DFT results

zinc-blende-type Al0.75Sc0.25N alloyed with Ge, with cation-site fractions of 18.8% Ge and 6.25% compensating vacancies, fully relaxed Al24Sc12Ge9N48 supercell, one special quasi-random structure by r2SCAN+rVV10 -> volume per cation site 22.62 Å³
gas-phase reaction PbH4 → PbH2 + H2 by transition-state theory on r2SCAN-D4//PBE0-D3(BJ) (remark: not checked against measurements) -> log10(k∞/s⁻¹) at 200 °C -2.5, log10(k∞/s⁻¹) at 300 °C 0.5, log10(k∞/s⁻¹) at 400 °C 2.6